## substrate-free ZrO2 film with a thickness of 8 cation layers, cut parallel to the (011) plane of the polar Pca21 crystal, polar axis c, with 2 H2O taken up on each face per 38 Å² cell
r2SCAN+rVV10 results
remark: not checked against measurements; it may have no barrier to the lower form; only metastable
effective coordination number in cation layer 1 (counted from the polarization's positive face): 6.2
effective coordination number in cation layer 2 (counted from the polarization's positive face): 6.9
effective coordination number in cation layer 3 (counted from the polarization's positive face): 6.3
effective coordination number in cation layer 4 (counted from the polarization's positive face): 6.4
effective coordination number in cation layer 5 (counted from the polarization's positive face): 6.3
effective coordination number in cation layer 6 (counted from the polarization's positive face): 6.6

## M-phase (P21/c) Hf0.5Zr0.5O2 (110) film with 8 layers of metal ions and vacuum on both sides, Hf and Zr in alternate planes, in-plane lattice relaxed, with areas as cut, bare
r2SCAN+rVV10 results
remark: not checked against measurements
effective coordination number in cation layer 1 (counted from the surface, mean of both faces): 5.35
effective coordination number in cation layer 2 (counted from the surface, mean of both faces): 6.4
effective coordination number in cation layer 3 (counted from the surface, mean of both faces): 6.6
effective coordination number in cation layer 4 (counted from the surface, mean of both faces): 6.7

## free-standing wz-ZnO(10-10) (bulk space group P6_3mc, thickness of 6 cation layers), 2×1 cell, with 1 × (O replaced by 2 Cl) on each face per 34 Å² cell
r2SCAN+rVV10 results
remark: not checked against measurements
effective coordination number in cation layer 1 (counted from the surface, mean of both faces): 4.0
effective coordination number in cation layer 2 (counted from the surface, mean of both faces): 4.0
effective coordination number in cation layer 3 (counted from the surface, mean of both faces): 4.0

## substrate-free HfO2 film with a thickness of 8 cation layers, cut parallel to the (001) plane of the polar Pca21 crystal, polar axis c, in-plane lattice relaxed, with areas as cut, bare, faces named by its polarization as cut
r2SCAN+rVV10 results
remark: not checked against measurements; the film left that phase as it relaxed, and what it became depends on the search
effective coordination number in cation layer 1 (counted from the polarization's positive face): 4.9
effective coordination number in cation layer 2 (counted from the polarization's positive face): 6.3
effective coordination number in cation layer 3 (counted from the polarization's positive face): 6.5
effective coordination number in cation layer 4 (counted from the polarization's positive face): 6.6
effective coordination number in cation layer 5 (counted from the polarization's positive face): 6.6
effective coordination number in cation layer 6 (counted from the polarization's positive face): 6.5

## (100)-cut slab of alpha-PbO2-type TiO2 (Pbcn) with 10 cationic layers and vacuum on both sides, indexed on a 4.5 × 5.5 × 4.9 Å cell, bare
r2SCAN+rVV10 results
remark: not checked against measurements
effective coordination number in cation layer 1 (counted from the surface, mean of both faces): 4.5
effective coordination number in cation layer 2 (counted from the surface, mean of both faces): 5.8
effective coordination number in cation layer 3 (counted from the surface, mean of both faces): 5.6
effective coordination number in cation layer 4 (counted from the surface, mean of both faces): 5.6
effective coordination number in cation layer 5 (counted from the surface, mean of both faces): 5.6

## free-standing (0001)-cut membrane of corundum-structured Al2O3 (R-3c) comprising 4 cationic layers, indexed on a 4.8 × 4.8 × 13.0 Å cell, bare
r2SCAN+rVV10 results
remark: not checked against measurements
effective coordination number in cation layer 1 (counted from the surface, mean of both faces): 4.3
effective coordination number in cation layer 2 (counted from the surface, mean of both faces): 5.9